Calculated properties

[r2SCAN] a Ge vacancy near the interface of SiO2 on Si0.75Ge0.25(001) strained to Si, 6.3 Å into the Si0.75Ge0.25 from interface 1, at a site bonded to 1 Ge + 3 Si (remark: one site in one model; a nearby site is lower; a lower state of another sort isn't counted; the same calculation in HSE06 missed its lab check): Hubbard U of the defect level, U_eff, with q = +1 as the middle charge state = 0.35 eV, Hubbard U of the defect level, U_eff, with q = 0 as the middle charge state = 0.39 eV
[r2SCAN + spin-orbit coupling] SrPdGe3 (I4mm), r2SCAN structure: average carrier speed at the Fermi level = 8.55 ×10⁵ m/s
[rev-vdW-DF2//r2SCAN+rVV10] clean Si(001)-2×1, reaction NH3(g) → NH2* + H* (dissociative adsorption) at neighbouring atoms of two dimers in one row (bare Ge and bare Ge), 2.36 nm² cell (remark: r2SCAN+rVV10 missed its lab check on barriers; a state with two lone dangling bonds may have a lower, spin-polarized form; the adsorbed state is at another site): barrier height referenced to the adsorbed state = 1.60 eV
[transition-state theory on HSE06-D3(BJ)//r2SCAN+rVV10] a-HfO2 (6.7 OH/nm²), (cyclopentadienyl)tris(dimethylamido)hafnium adsorbed on a full inhibitor layer of butanethiol (bound by BuSH + OH* → C4H9S* + H2O; 3.3 per nm²), 1.19 nm² cell, gas at 10 Pa (remark: not checked against measurements; one patch of a glass that a learned potential made; with estimated vibrations): log10 of the equilibrium fractional coverage by the intact molecule at 250 °C, ignoring reactions = -7.6
[rev-vdW-DF2//r2SCAN+rVV10] Cl adsorbed on clean InP(110), coverage 8.2 nm⁻², reaction HCl(g) → Cl(surface) + 1/2 H2(g), 1.47 nm² cell (remark: r2SCAN+rVV10 missed its lab check on metals; a rebuilt layer, which a real surface needn't reach): average ΔE of reaction over the coverage range from zero to the present coverage = -0.76 eV
[r2SCAN] alpha-quartz silica, nitrogen interstitial defect, charge 0, C1 symmetry, atom: the defect's N, with 1 O and 2 Si as neighbours: Einstein frequency along the stiffest axis (all other atoms fixed) = 986 cm⁻¹, Einstein wavenumber along the intermediate principal axis (all other atoms fixed) = 935 cm⁻¹, Einstein-oscillator wavenumber ν̃_E for one atom vibrating along its axis of smallest force constant in an otherwise rigid lattice = 360 cm⁻¹
[r2SCAN-D4//ωB97X-D3(BJ)] the gas-phase dissociative ionization e⁻ + RuCp(SiH3)(CO)2 → RuCp(SiH3)(CO) + CO⁺ + 2 e⁻ (remark: not checked against measurements): 0 K thermochemical limit for the reaction = 16.00 eV
[r2SCAN+rVV10] pseudomorphic Os film on W(110), 3 monolayers: work function, φ = 5.18 eV, minimum first-layer–substrate W distance = 2.67 Å, Bader charge per atom in the first layer = -0.33 e, abs(m_s) per atom in the topmost layer, Hirshfeld partitioning = 0.00 Bohr magnetons, top-layer d-band center, ε_d − E_F = -1.71 eV
[HSE06-D3(BJ)//r2SCAN+rVV10] OH- and NH-terminated β-Si3N4(0001) (6.0 OH/nm², 6.0 NH/nm²), reaction O-H* + RuCpEt(CO)2 → O-Ru(C5H5)(CO)2* + C2H6 (RuCpEt(CO)2 = dicarbonyl(cyclopentadienyl)(ethyl)ruthenium), 1.50 nm² cell (remark: r2SCAN+rVV10 missed its lab check on barriers; the slab has a lower form): surface reaction barrier starting from the adsorbed state = 1.35 eV, E_TS relative to the separated reactants = 0.64 eV
[r2SCAN] SnO2 (P42/mnm) with Hf on 6.25% of the Sn sites (1.7×10²¹ cm⁻³), periodic array of neutral dopants, at the undoped r2SCAN lattice (remark: not checked against measurements): average linear lattice expansion if the cell were free to relax = 0.060 %, (c − c₀)/c₀ expected on cell optimisation = 0.019 %, stress-free strain perpendicular to c = 0.080 %, linear lattice dilation per unit dopant density = 0.35 Å3, computed strain-only band gap change ΔE_g on doping = -0.019 eV
[RPBE] single Ir adatom on the Mo(110) surface (remark: the same calculation in r2SCAN+rVV10 missed its lab check on barriers): hopping barrier along the easiest diffusion direction = 0.726 eV
[HSE06] c-boron nitride, interstitial nitrogen, in its lowest form at each charge (remark: not checked against measurements): relaxation volume at charge +1, Fermi level at the top of the valence band = 10.3 Å3, Ω_rel for q = +1 with E_F at the conduction-band minimum = 10.9 Å3, biaxial strain coefficient of the defect formation energy ((001) plane, tensile positive), lowest value over all orientations, charge state +1, Fermi energy at the valence-band edge = -515 meV/%, biaxial strain coefficient of the defect formation energy ((001) plane, tensile positive), highest value over all orientations, charge state +1, Fermi energy at the valence-band edge = -187 meV/%, lowest slope of formation energy vs. tensile strain among defect orientations, uniaxial stress along [110], charge +1, Fermi level at the valence band maximum = -260 meV/%, max. dE_f/dε over orientations (uniaxial stress ∥ [110], tensile ε > 0, q = +1, E_F = E_VBM) = -94 meV/%
[r2SCAN] monoclinic P21/c HfO2 with 3.12% cation-site Ca doping and 1.56% of O sites vacant for charge compensation, clamped to the polar phase's (001) plane at 0% biaxial strain, in its own lowest orientation, one quasi-random Hf31CaO63 cell (remark: not checked against measurements): ΔE vs. polar Pca21 film = -46.5 meV per formula unit
[r2SCAN+rVV10] Ru(0001) slab with a (2×2) O_hcp adlayer at ¼ ML and 15.9 added F adatoms per nm², reaction HF(g) → F(surface) + 1/2 H2(g), 1.01 nm² cell (remark: this method missed its lab check; a rebuilt layer, which a real surface needn't reach): average ΔE of reaction over the coverage range from zero to the present coverage = 0.20 eV
[r2SCAN+rVV10] Li-Ta co-doped wurtzite AlN with 4.17% Li and 4.17% Ta on the cation sites, stress-free, one quasi-random Al44Li2Ta2N48 cell: average effective coordination number of N = 3.9, mean bond distance of N to its bonded neighbours = 1.896 Å
[r2SCAN+rVV10] polar orthorhombic (Pca21) Hf0.5Zr0.5O2 with Ce on 6.25% of the cation sites, stress-free, one quasi-random Hf15Zr15Ce2O64 cell, uniform polarization reversal with oxygen crossing the cation planes, through Pbcm (remark: not checked against measurements): ferroelectric switching barrier = 145.6 meV per formula unit, E_reversed − E_initial (dopants fixed in place) = 0.0 meV per formula unit, spontaneous polarisation along c, taken as half the switched charge = 68.4 μC/cm2
[RPBE on rescaled r2SCAN geometries] rhodium metal (Rh) (Fm-3m), bound vacancy–iodine pair, vacancies in equilibrium, under 1 bar each of HI and H2, if no compound forms (remark: not checked against measurements): log₁₀ solubility of I (I/host atomic ratio) at 100 °C = -41.7, log₁₀ solubility of I (I/host atomic ratio) at 400 °C = -25.3, log₁₀ solubility of I (I/host atomic ratio) at 800 °C = -17.7
[HSE06] amorphous indium gallium oxide (2:1 In:Ga) with one O replaced by Cl (remark: a learned potential made the glass; not checked against measurements; some sites trap no further electrons; some of its traps are shallow in r2SCAN, and may ionise in a larger cell): standard deviation of the (+1/-1) charge transition level over sites = 0.31 eV
[HSE06] O_ad on free-standing monolayer PdSe2 (pentagonal) (remark: such sites, shapes and spins missed their lab check): total spin moment, charge state +1 = 1 Bohr magnetons, separation between the O atom and its closest neighbour, Se, for q = +1 = 1.69 Å, vertical distance of O above the outermost atomic plane, charge +1 = 0.86 Å, q_Bader(O), charge state +1 = -1.02 e, total spin moment, charge state 0 = 0.0 Bohr magnetons, separation between the O atom and its closest neighbour, Se, for q = 0 = 1.70 Å
[HSE06-D3(BJ)//r2SCAN+rVV10] otherwise clean silicon (001)-(2×1) surface, reaction SiH3* → SiH2* + H* (decomposition of an adsorbed fragment; the group's H moves to a surface Si atom that is three or more bonds from its site, and its Si atom bonds to a surface Si atom that is two bonds from its site) at the two atoms of one dimer (Si-SiH3 and Si-H), 2.36 nm² cell (remark: r2SCAN+rVV10 missed its lab check on barriers; a bare dimer is flat rather than buckled in some state; a spin crossing wasn't calculated): activation energy E_a = 1.06 eV, reverse barrier = 1.64 eV
[ωB97M-V/SMD//B3LYP-D4 with 12 explicit outer waters plus a DLPNO-CCSD(T) correction found without them] reaction [Sn(H2O)5]²⁺ + Cl⁻ ⇌ [SnCl(H2O)3]⁺ + 2 H2O in aqueous solution (remark: the same calculation in ωB97M-V/SMD missed its lab check; the method's mean absolute error on like measurements is 2.3 log units): log stability constant (log₁₀ K) at 25 °C = 0.7
[PBEsol + Boltzmann transport with a constant mean free path] Hf2Ni3Si4 (Cmce), r2SCAN structure, axes a < c < b (remark: the same calculation in r2SCAN missed its lab check; a component's sign depends on the scattering that is assumed; so anisotropic that a polycrystal's value can lie far from the mean): ordinary Hall coefficient for B ∥ a and ω_cτ ≪ 1 at 295 K (R_H < 0 for electrons) = 7.00 ×10⁻¹⁰ m³/C, ordinary Hall coefficient for B ∥ b and ω_cτ ≪ 1 at 295 K (R_H < 0 for electrons) = 2.06 ×10⁻¹⁰ m³/C, ordinary part of the weak-field Hall coefficient at 295 K for H//c (R_H < 0 if electron-like) = -1.69 ×10⁻¹⁰ m³/C, direction-averaged ordinary low-field Hall coefficient R_H at 295 K (negative for electrons) = 2.46 ×10⁻¹⁰ m³/C
[DD-PBE0 on HSE06 geometries] monoclinic ZrO2 (P21/c), F on O's site, charge 0, spin 1/2, on the O site with 3 Zr at a mean 2.09 Å, about C1 symmetry, nucleus: Zr with 7 O at 2.07 to 2.29 Å, 3.32 Å from the atom with the most spin (remark: hardly checked against measurements for such a metal; the orbital term is left out, and may be large; the isotropic part lacks core polarization): Zr-91 spin-dipolar hyperfine constant A_dip (A∥ = A_iso + 2A_dip) = -2.03 MHz
[ωB97M-V/SMD//B3LYP-D4] the second intermediate in the aqueous cleavage of the Si-N bond of Si(NH2)2(OH)-N(SiH3)2 (a cluster model of silicon nitride) by H3PO4, 3 further explicit waters, etchant at 1 mol/L, associative path; at this point: adduct: WBI(Si–N_leaving) = 0.40, IAO partial charge of the central Si = 1.78 e, IAO-derived partial atomic charge on the N being displaced = -1.10 e
[ωB97M-V//ωB97X-D3(BJ)] gaseous Al(MeCp), name: (methylcyclopentadienyl)aluminium: ΔE for cation relaxation from the neutral equilibrium structure = -0.36 eV
[ωB97X-D3(BJ)] gaseous TiS, name: titanium monosulfide: Ti–S separation = 2.059 Å
[r2SCAN + T-matrix and Boltzmann transport] indium gallium zinc oxide (ZnInGaO4) (R3m), iron interstitial defect, ordered model, charge +3, 5 unpaired electrons, no free-carrier scattering, 1e20 defects/cm³, averaged over directions (remark: this method missed its lab check on dopants that give free carriers; the defect's scattering is probably a little low; leaves out scattering by the defect's spin or reorientation; the real, disordered material conducts heat much less well; probably a little high, from the phonon mesh): lattice thermal conductivity reduction at 300 K = 33 %, thermal resistivity increment ΔW (300 K) = 20 m K/kW
[ωB97M-V/SMD//B3LYP-D4] aqueous cleavage of the Si-O bond of SiH(OSiH3)2-OSiH3 (a cluster model of hydrogen silsesquioxane) by water (helped by H3PO4), 3 further explicit waters, etchant at 1 mol/L, associative path (remark: this method missed its lab check): Gibbs energy of activation at 25 °C taken as the largest increase from the reactants or any preceding minimum = 81.1 kJ mol⁻¹, base-10 logarithm of the per-bond Eyring rate in s⁻¹ at 25 °C and an etchant concentration of 1 mol L⁻¹ = -1.4, decimal logarithm of the second-order Eyring rate coefficient per bond in dm³ mol⁻¹ s⁻¹ at 25 °C and infinite dilution = -1.4
[r2SCAN+rVV10] amorphous SiC:H with a hydrogen content of 42 at.% (simulation cell Si40C44H60), one CO2 molecule, at one cell's bottleneck, in a ring of 9 Si and 9 C atoms, centred 1.19 Å from the nearest atom of the undisturbed glass, closest contact C to H 1.90 Å, at the transition state (remark: the glass is a bond-switching model; for the intact gas, which may also react with the glass): harmonic vibrational frequency of the guest's 7th highest mode with the glass atoms frozen = 210 cm⁻¹, harmonic vibrational frequency of the guest's 8th highest mode with the glass atoms frozen = 170 cm⁻¹
[LC-ωPBE-D3(BJ)/SMD//B3LYP-D4] the aqueous cleavage of the Ge-Sn bond of GeH3-SnH3 (a cluster model of GeSn) by HF2⁻, 3 further explicit waters, etchant at 1 mol/L, direct path with no adduct (remark: this method missed its lab check): Gibbs energy of activation at 25 °C taken as the largest increase from the reactants or any preceding minimum = 141.7 kJ mol⁻¹, base-10 logarithm of the per-bond Eyring rate in s⁻¹ at 25 °C and an etchant concentration of 1 mol L⁻¹ = -12.0
[r2SCAN] N at the coincidence interface of Cu(111) with N-terminated WC-type TaN(0001), one solute atom per 0.66 nm², matched at 4:3 surface cells, rotated by 30°, TaN strained by -0.6% and -0.6% (remark: not checked against measurements; an idealized interface, with no sites tried inside the TaN; the fracture surfaces are metastable): surface segregation energy of an interstitial solute from bulk Cu onto the TaN fracture surface (< 0 when bound) = -0.96 eV
[CCSD(T)//ωB97X-D3(BJ)] the gas-phase dissociation MoMeCl3 → MoMeCl2 + Cl (remark: not checked against measurements): ΔE_diss(0 K) = 3.72 eV